First-principles data

HSE06 run on near-interface V_O for SiO2 on polar 4H-SiC faces, model 3, 0.6 Å into the amorphous SiO2 from interface 2, the C face, (000-1), of 4H-SiC against SiO2, total charge +1, reaction: among the atoms of Si-H-C, a step that breaks C-H and Si-H and forms C-Si and O-H (remark: one path at one site in one model; the reactants have a lower arrangement; the products have a lower arrangement; not checked against measurements) finished: total-energy change from initial to final state = -0.45 eV